First-principles data

Formula & Symmetry & Method & Bulk modulus [GPa] \\
\hline
TaFe$_2$B & #63 & r2SCAN meta-GGA & 225 \\